We ran PBEsol+DMFT on PtMn$_3$ [P4mm, No. 99] (remark: not the ground state) and found that its largest lasting moment of a d shell in the paramagnet is 1.920 μB, its largest instantaneous moment of a d shell is 2.726 μB and its mass enhancement of the quasiparticles is 4.231.
We ran PBEsol+DMFT on Ni$_2$Mn$_2$Ba$_2$Sb$_3$As [C2, No. 5] and found that its largest lasting moment of a d shell in the paramagnet is 3.257 μB and its largest instantaneous moment of a d shell is 3.452 μB.
When TaVIr6Al4 [I4/mmm] is calculated with PBEsol+DMFT, the largest lasting moment of a d shell in the paramagnet is 0.605 μB, the largest instantaneous moment of a d shell is 1.972 μB and the mass enhancement of the quasiparticles is 1.300.
We ran PBEsol+DMFT on W2Ni [I4/mcm] and found that its largest lasting moment of a d shell in the paramagnet is 0.106 μB, its largest instantaneous moment of a d shell is 1.095 μB and its mass enhancement of the quasiparticles is 1.117.
When Mn$_2$Ba$_3$O$_5$ [Immm, No. 71] (on the lattice of Ba3Cu2O5) is calculated with PBEsol+DMFT, the largest lasting moment of a d shell in the paramagnet is 4.684 μB and the largest instantaneous moment of a d shell is 4.718 μB.
We ran PBEsol+DMFT on PtPd$_2$MnO$_6$ [Cmmm, No. 65] (-0.75% biaxial strain in the (001) plane) and found that its largest lasting moment of a d shell in the paramagnet is 4.795 μB and its largest instantaneous moment of a d shell is 4.816 μB.
When Co$_2$IrLa [R-3m, No. 166] (on the lattice of LaFeCo2) is calculated with PBEsol+DMFT, the largest lasting moment of a d shell in the paramagnet is 0.686 μB, the largest instantaneous moment of a d shell is 1.564 μB and the mass enhancement of the quasiparticles is 1.951.
We ran PBEsol+DMFT on Al$_3$Mo$_2$ [Fdd2, No. 43] and found that its largest lasting moment of a d shell in the paramagnet is 0.202 μB, its largest instantaneous moment of a d shell is 1.780 μB and its mass enhancement of the quasiparticles is 1.167.
We ran PBEsol+DMFT on Al$_5$HfTaTi [P4/mmm, No. 123] and found that its largest lasting moment of a d shell in the paramagnet is 0.119 μB, its largest instantaneous moment of a d shell is 1.643 μB and its mass enhancement of the quasiparticles is 1.064.
We ran PBEsol+DMFT on Ga$_2$Mn$_4$VTa [I4/mmm, No. 139] and found that its largest lasting moment of a d shell in the paramagnet is 1.492 μB, its largest instantaneous moment of a d shell is 2.441 μB and its mass enhancement of the quasiparticles is 3.133.
We ran PBEsol+DMFT on NiTa$_2$ [I4/mmm, No. 139] and found that its largest lasting moment of a d shell in the paramagnet is 0.059 μB, its largest instantaneous moment of a d shell is 1.040 μB and its mass enhancement of the quasiparticles is 1.086.
When CdRh2In [Fm-3m] is calculated with PBEsol+DMFT, the largest lasting moment of a d shell in the paramagnet is 0.054 μB, the largest instantaneous moment of a d shell is 1.116 μB and the mass enhancement of the quasiparticles is 1.177.
We ran PBEsol+DMFT on AlB2-type vanadium diboride and found that its largest lasting moment of a d shell in the paramagnet is 0.109 μB, its largest instantaneous moment of a d shell is 1.762 μB and its mass enhancement of the quasiparticles is 1.183.
We ran PBEsol+DMFT on TiAg2Au [Fmmm] and found that its largest lasting moment of a d shell in the paramagnet is 0.934 μB, its largest instantaneous moment of a d shell is 1.835 μB and its mass enhancement of the quasiparticles is 1.846.
We ran PBEsol+DMFT on Ga$_2$Ti$_3$HfN$_2$ [P3m1, No. 156] and found that its largest lasting moment of a d shell in the paramagnet is 0.081 μB, its largest instantaneous moment of a d shell is 1.548 μB and its mass enhancement of the quasiparticles is 1.144.
We ran PBEsol+DMFT on TiPt2 [Immm] and found that its largest lasting moment of a d shell in the paramagnet is 0.106 μB, its largest instantaneous moment of a d shell is 1.566 μB and its mass enhancement of the quasiparticles is 1.101.